formula	system	method	⁴⁷Ti Fermi contact term a_iso [MHz]	A_dip(⁴⁷Ti) (A∥ = A_iso + 2A_dip) [MHz]	CQ(⁴⁷Ti) [MHz]	net unpaired spin inside the atomic Voronoi polyhedron [electrons]
rutile (titanium(IV) oxide)	Ga at the Ti position (Ga_Ti), charge +1, spin 1, about Cs symmetry, nucleus: Ti with 6 O at 1.84 to 2.13 Å, 2.13 Å from the atom with the most spin, mean of 2 alike	PBEsol on HSE06 geometries	1.08	-0.08	-9.09	-0.022